(100) Cs<sub>2</sub>MoOBr<sub>5</sub> surface [I4mm, No. 107], t<sub>film</sub> = 7.5 Å by HISS => theoretical band gap 3.5 eV
Ge2NaO6Sc [C2/c] by HISS => theoretical band gap 6.7 eV
Na2GaAlO4 [I-4] by r2SCAN meta-GGA => theoretical band gap 4.2 eV
InClBr2 [C2] by HSE06+D3 => theoretical band gap 4.0 eV
In<sub>2</sub>TeSe [P2/m, No. 10] by HSE06+D3(BJ) => theoretical band gap 0.9 eV
(010) ScTiGe<sub>4</sub> surface [Amm2, No. 38], t<sub>film</sub> = 5.6 Å by HSE06 hybrid DFT => theoretical band gap 0.0 eV
Mg<sub>3</sub>Zn<sub>2</sub> [Immm, No. 71] by DFT (PBEsol) => theoretical band gap 0.0 eV
(110) YHf<sub>4</sub>Ru<sub>5</sub> surface [P4/mmm, No. 123], t<sub>film</sub> = 4.6 Å by HSE06 hybrid DFT => theoretical band gap 0.0 eV